r²SCAN on HSE06 geometries run on baddeleyite-type hafnium dioxide, Ta–Al defect pair (Ta_{Hf}–Al_{Hf}), charge -1, spin 1/2, about C1 symmetry, nucleus: Ta with 7 O at 2.02 to 2.23 Å, part of the defect and with the most spin finished: site spin magnetisation (Voronoi-cell integration) = 0.614 electrons
HSE06 run on 4H-silicon carbide, Nb substituting for Si (Nb_{Si}), 4H polytype, charge 0, spin 1/2, on the quasi-cubic site of Si, about C1 symmetry, nucleus: Si with 4 C at 1.85 to 1.89 Å, 3.11 Å from the atom with the most spin (remark: not fully relaxed) finished: site spin magnetisation (Voronoi-cell integration) = 0.013 electrons, Ns↑ − Ns↓ in the atom's PAW sphere = 0.005 electrons, atomic p spin population ρp (PAW sphere) = 0.006 electrons